Calculated properties

A Co atom (bonded to 7 C) of intact adsorbed CoCp(CO)2 on clean (101) face of TiO$_2$ in the anatase structure (coverage 0.86 per nm²) was studied in r²SCAN on r²SCAN+rVV10 geometries, where its Bader charge of Co (ground state) equals 0.58 e, its Bader charge of Co (with the core hole, counting its charge) equals 0.48 e and its adsorbate's gain of Bader electrons with the core hole (which overstates the charge transfer) equals 0.10. A Co atom (in C11H10Co2O5; bonded to 4 C, and to 4 Co of the surface) of the adsorbed product of the step CCTBA → CO* + C11H10Co2O5* (CCTBA dissociates at its Co-C bond) on bare Co(0001) (coverage 1.19 per nm²) was studied in r²SCAN on r²SCAN+rVV10 geometries (remark: the product may have lower forms), where its Bader charge of Co (ground state) equals 0.41 e, its Bader charge of Co (with the core hole, counting its charge) equals 0.28 e, its local spin moment of Co (ground state) equals 0.35 μB, its local spin moment of Co (with the core hole) equals 0.05 μB and its adsorbate's gain of Bader electrons with the core hole (which overstates the charge transfer) equals 0.94. Within r2SCAN meta-GGA, interstitial Co (Co$_{i}$) diffusion in TiSi$_2$ (titanium disilicide) [Cmcm] (axes a < c < b) is found to have a Bader charge of Co (in the lowest state) of -2.06 e, a magnetic moment of Co (in the lowest state) of 0 μB, a relaxation volume (in the lowest state) of 13.2 Å³ and a shortest Co-Si distance (in the lowest state) of 2.10 Å. Within r2SCAN meta-GGA, Co migration by the vacancy mechanism in OsAl [Pm-3m] (on Al's site, paired with a vacancy of Al) (remark: in the lowest pair an atom of Os has filled the Al vacancy and left its own site empty) is found to have a Bader charge of Co (in the lowest state) of 0.35 e, a magnetic moment of Co (in the lowest state) of 1.79 μB, a relaxation volume (in the lowest state) of -3.5 Å³, a shortest Co-Os distance (in the lowest state) of 2.54 Å and a shortest Co-Al distance (in the lowest state) of 2.90 Å. Vacancy-mediated Co diffusion in MoSi$_2$ (molybdenum disilicide) [I4/mmm] (on Mo's site, paired with a vacancy of Mo) was studied in r2SCAN meta-GGA, where its Bader charge of Co (in the lowest state) equals -0.04 e, its magnetic moment of Co (in the lowest state) equals 1.38 μB, its relaxation volume (in the lowest state) equals -6.1 Å³, its shortest Co-Si distance (in the lowest state) equals 2.55 Å and its shortest Co-Mo distance (in the lowest state) equals 3.16 Å. Within r²SCAN on r²SCAN+rVV10 geometries, a Co atom (in C5H5Co; bonded to 5 C, and to 4 Al of the surface) of the adsorbed product of the step Co(C5H5)(CO)* → Co(C5H5)* + CO* (earlier: CoCp(CO)2 dissociates at its bond to CO) on clean Al(111) (coverage 0.91 per nm²) (remark: the product may have lower forms) is found to have a Bader charge of Co (ground state) of -1.69 e, a Bader charge of Co (with the core hole, counting its charge) of -1.30 e and an adsorbate's gain of Bader electrons with the core hole (which overstates the charge transfer) of 0.60. an additional cobalt atom in the amorphous Al$_2$SiO$_5$ matrix (charge 0, mean over cells' lowest sites) was studied in r2SCAN meta-GGA (remark: a learned potential made the glass), where its Bader charge of Co equals 0.21 e and its net spin moment equals 1 μB. an additional cobalt atom in the amorphous Y$_2$Si$_2$O$_7$ matrix (charge 0, mean over cells) was studied in r2SCAN meta-GGA (remark: a learned potential made the glass), where its Bader charge of Co (at the transition state of migration) equals 0.32 e, its net spin moment (at the transition state of migration) equals 1 μB, its distance from Co to its nearest atom (at the transition state of migration) equals 1.93 Å and its strain energy of the glass (at the transition state of migration) equals 0.56 eV. Within r2SCAN meta-GGA, an extra Co atom in borophosphosilicate glass with three B and two P to 14 Si (charge +1, mean over cells' lowest sites) (remark: the glass is a bond-switching model) is found to have a Bader charge of Co of 0.83 e and a net spin moment of 2 μB.